Calculated properties

- GaMg6O8 (Fm-3m): Meep, on r²SCAN wire-grid polarizer extinction ratio at 248 nm 0.0 dB, 248 nm transmittance as a wire-grid polarizer 99 %
- Lu3Al5O12 (Ia-3d): r²SCAN0 calculated smallest direct gap 7.77 eV, density 6.81 g/cm³, formation energy ΔEcp relative to the most competing phases -19 meV per atom [lab value: band gap 7.0 eV (garnet), density 6.7 g/cm³ (garnet, synthetic, specific gravity)]
- As4O6 (arsenic trioxide) (Fd-3m): DFT-HSE06 calculated bandgap 5.40 eV [lab value: band gap 4.0 eV (senarmontite type)]
- Sc11Nb3O24 (P1): DFT-HSE06 mean atomic volume 11.3 Å^3/atom
- ordered Na0.5Li1.5SrCd6 (P-6m2): DFT-r2SCAN bulk modulus 40 GPa
- MgTiN2 (P2/c): DFT-HSE06 calculated smallest direct gap 1.58 eV, density 4.29 g/cm³, formation energy ΔEcp relative to the most competing phases -122 meV per atom
- wurtzite-stannite copper cadmium germanium sulfide: r²SCAN+rVV10 density 4.68 g/cm³, formation energy ΔEcp relative to the most competing phases -4 meV per atom, cohesive energy 3.76 eV atom⁻¹ [lab value: density 4.6067 g/cm³ (orthorhombic, X-ray density)]
- orthorhombic Ni3Ta: DFT-r2SCAN magnetic moment per atom 0.00 μB/atom
- Pb3CuCa5 (P63/mcm), (11-22) face: DFT-PBEsol surface formation energy 0.64 J m⁻²
- Be2ZnTe3 (Cc), start: r²SCAN: GW (G₀W₀@r²SCAN) calculated bandgap 3.12 eV
- zircon-type samarium chromate(V): r²SCAN, with independent particles Im(ñ) of the film at 248 nm 0.74, 248 nm refractive index (RI) of the film 2.62
- MoMg3N4 (Pmn21): DFT-HSE06 calculated smallest direct gap 4.34 eV
- BiIrTe (P213): r²SCAN's bands fitted to HSE06's (with spin-orbit coupling) input bandgap (HSE06+SOC) 0.86 eV
- HgSiN2 (Pna21): DFT-r2SCAN mean atomic volume 12.2 Å^3/atom
- Mg5Te4S (I-4), temperature: 300, mass of: Mg, mass: 112.4: Boltzmann equation in r²SCAN+rVV10, with Mg's mass set to 112.4 wave-like tunneling fraction of the lattice thermal conductivity at 300 K from the Boltzmann transport equation in r2SCAN with the mass of one element altered 1.63 %, four-phonon contribution to the total scattering rate of heat-carrying phonons at 300 K with one element's mass modified (BTE, r2SCAN) 13.7 %, phonon mean free path at 50% cumulative lattice thermal conductivity at 300 K (BTE, r2SCAN, one element's mass changed) 141.5 nm, r2SCAN phonon thermal conductivity in the a direction at 300 K from Boltzmann transport theory with one element's mass artificially altered 5.75 W m⁻¹ K⁻¹, b-direction κph at 300 K from the Peierls–Boltzmann equation at the r²SCAN level, with one element assigned a different atomic mass 5.75 W m⁻¹ K⁻¹, r²SCAN Boltzmann transport lattice thermal conductivity κ_lat along c at 300 K with an artificial mass for one element 5.12 W m⁻¹ K⁻¹
- Fe10V2Dy (Immm): r²SCAN+DMFT at 600 K with a fixed double counting resistivity change with the assumed scattering rate scaled by 0.1 7 %, electronic contribution to the thermal conductivity of the paramagnetic phase at 600 K (DMFT) 15.1 W m⁻¹ K⁻¹